First-principles data

When the reaction O-H* + HfCl4 → O-HfCl3* + HCl at a full inhibitor layer of (dimethylamino)trimethylsilane (bound by SiMe3(NMe2) + H* → SiC3H9* + C2H7N; 0.7 per nm²) on methylated a-SiO2 (SiOCH model) with 2.8 Si-CH3 and 1.4 OH per nm² (cell footprint 1.45 nm², gas pressure set to 10 Pa) is calculated with transition-state theory on r2SCAN+rVV10 (remark: not checked against measurements; one patch of a glass that a learned potential made; the slab may have a lower form; with estimated vibrations), the kB T² d ln k/dT for the reaction from the adsorbed state at 250 °C is 0.55 eV, the log10 of the prefactor of the reaction from the adsorbed state in s⁻¹ at 250 °C is 12.7, the log10 of the forward rate constant from the adsorbed state (s⁻¹) at 250 °C is 7.4, the log kb (base 10, backward reaction, s⁻¹) at 250 °C is 9.6, the −kB d ln k_des/d(1/T) of the gaseous product at 250 °C is 0.26 eV and the log10 of the pre-exponential factor for product desorption in s⁻¹ at 250 °C is 14.0.

When an isolated pair of neutral K and Kr atoms (lowest electronic state found, relative to the separate atoms) is calculated with scalar-relativistic MP2 (remark: not checked against measurements), the interatomic potential at 2.6 Å is 0.750 eV, the interatomic potential at 2.8 Å is 0.390 eV, the interatomic potential at 3 Å is 0.214 eV, the interatomic potential at 3.25 Å is 0.113 eV and the interatomic potential at 3.5 Å is 0.066 eV.

When indium-doped GaN, hexagonal BN-like polymorph with planarity enforced, 33.3% cation-site doping (in-plane lattice fixed to that of wurtzite (0001) at +1% biaxial strain, one Ga32In16N48 special quasirandom structure) is calculated with DFT (PBEsol) (remark: not checked against measurements), the energy relative to the wz film is 452.4 meV per formula unit.

We ran r2SCAN meta-GGA on a substitutional silver impurity (Ag_C) in cubic C (Fd-3m) and found that its Bader charge of the Ag atom in charge state +2 is 0.66 e, its Bader charge of the Ag atom in charge state 0 is 0.55 e, its Bader charge of the Ag atom in charge state -1 is 0.49 e and its Bader charge of the Ag atom in charge state -2 is 0.41 e.

When a Zn atom (neighbours O at 1.92, 1.94, 1.97 and 2.03 Å; nearest metal Zn at 2.89 Å; 2.39 Å from the defect) at interstitial H (charge +1; as a hydroxyl; nearest metals Zn at 2.4 Å, Zn at 2.6 Å, In at 2.7 Å, In at 2.9 Å and Zn at 3.0 Å) in amorphous 5:1:6 indium-gallium-zinc oxide is calculated with HSE06 ΔSCF on r2SCAN geometries (remark: not checked against measurements; a learned potential made the glass; without the cell's charged background, about 0.2 eV higher per unit of positive charge), the ΔBE(Zn 2p) relative to the Zn mean in the defect-free film is 0.09 eV.

We ran r2SCAN+rVV10 with PBEsol's Born charges and ε∞ on SrTiO3 with the perovskite structure ((001) film clamped to the lattice of SrIrO3, space group Ima2, pseudocubic axes a ≤ b, single domain at 0 K and fixed strain) (remark: this method missed its lab check; the cell is polar, so this may be a frozen ferroelectric's response; omits the quantum motion that keeps real SrTiO3 non-polar) and found that its effective dielectric constant perpendicular to the film plane over a ±1 MV/cm field range is 155, its through-thickness polarization induced by a 1 MV/cm field is 13.67 μC cm⁻² and its volumetric energy storage density (ESD) at 1 MV/cm applied across the film thickness is 5.90 J/cm³.

When the gas-phase dissociative ionization e⁻ + SOCl → SO⁺ + Cl + 2 e⁻ is calculated with CCSD(T)//ωB97X-D3(BJ) (remark: not checked against measurements), the thermochemical threshold at 0 K is 12.51 eV.

When the reaction Mo(CH2CHCH2)Cp(CO)2* → Mo(CH2CHCH)Cp(CO)2* + H* on Mo(110) precovered with 4.6 H per nm² (A = 1.75 nm²) is calculated with harmonic transition-state theory on r2SCAN+rVV10//rev-vdW-DF2 (remark: the same calculation in rev-vdW-DF2 missed its lab check on clean surfaces' barriers; may be too fast, as any rise to the separated fragments isn't counted), the log10(reaction probability per collision from the gas) at 300 °C, site blocking by the layer ignored is 0.0.

When gaseous RhCp(C2Me2) (name: (2-butyne)(cyclopentadienyl)rhodium) is calculated with r2SCAN-D4//ωB97X-D3(BJ) (remark: not checked against measurements), the vertical ionization energy is 7.41 eV, the adiabatic IE is 6.84 eV, the vertical EA is 0.24 eV, the EA (adiabatic) is 0.60 eV and the anion vertical detachment energy is 0.83 eV.

When a vacancy on Hf's site in monoclinic HfO2 (P21/c) (charge -4, no free-carrier scattering, 1e20 defects/cm³, 300 K, relaxation-time approximation) is calculated with r2SCAN + T-matrix and Boltzmann transport (remark: this method missed its lab check on dopants that give free carriers; the defect's scattering is probably a little low; the change in the bonds probably reaches beyond the atoms calculated; the host's anharmonic force constants fit less well than usual; a lower structure may have been missed; this charge state may not be the stable one), the frequency below which phonons carry 50% of the heat is 2.1 THz and the phonon mean free path Λ corresponding to a normalized cumulative thermal conductivity of 50% is 22 nm.

When one Xe atom in hydrogenated amorphous silicon carbonitride (a-SiCN:H, 21 at.% H, Si46N32C26H28 cell) is calculated with PBE0-D3(BJ) on r2SCAN+rVV10 geometries (remark: not checked against measurements; the glass is a bond-switching model; in some cells counted from a lower form of the glass), the solution energy E_sol at the lowest-energy site (gas-phase reference, negative = bound, median over 5 simulation cells) is -0.35 eV.

We ran r2SCAN meta-GGA on interstitial Ir in Ir (Fm-3m) (Ir-Ir dumbbell on Ir's site, oriented about ⟨100⟩) and found that its ΔV_rel, 108-site supercell is 29.3 Å³, its vibrational contribution to the formation entropy is 18.7 k_B and its Bader charge on the interstitial Ir atom is -0.03 e.

We ran r2SCAN meta-GGA on an extra Ga atom in hydrogenated amorphous silicon carbonitride (SiCN:H) with 39% H (mean over cells' lowest sites) (remark: not checked against measurements; the glass is a bond-switching model; charge or spin leaves the guest in some cells; inside a band) and found that its charge-state transition level (3+/2+) referenced to the VBM is -0.41 eV and its charge-state transition level (2+/+) referenced to the VBM is -0.41 eV.

When the ZrCl4/GaAs(110) adsorption system with a bare substrate (molecularly adsorbed at 0.74 per nm²) is calculated with HSE06-D3//r2SCAN+rVV10 (remark: the same calculation in r2SCAN+rVV10 missed its lab check), the adsorption energy E_ads (negative = exothermic) is -1.57 eV.

We ran scalar-relativistic PBE0 on the cobalt–tantalum neutral-atom pair in isolation (energies in the center-of-mass system, collision at zero impact parameter, lowest state found) (remark: not checked against measurements; lacks spin-orbit coupling, which matters here) and found that its minimum approach distance at an energy of 1 eV is 1.655 angstrom, its minimum approach distance at an energy of 3 eV is 1.568 angstrom, its minimum approach distance at an energy of 10 eV is 1.426 angstrom, its minimum approach distance at an energy of 30 eV is 1.256 angstrom and its minimum approach distance at an energy of 100 eV is 1.041 angstrom.

When the helium–barium neutral-atom pair in isolation (Ba → He (at rest), vs. E_lab, classical scattering on the repulsive part of V(r), lowest state found) is calculated with scalar-relativistic r2SCAN (remark: not checked against measurements), the nuclear contribution to the stopping cross section at 3531 eV is 396 eV Å², the nuclear contribution to the stopping cross section at 10593 eV is 587 eV Å², the nuclear contribution to the stopping cross section at 35309 eV is 765 eV Å² and the nuclear contribution to the stopping cross section at 105928 eV is 859 eV Å².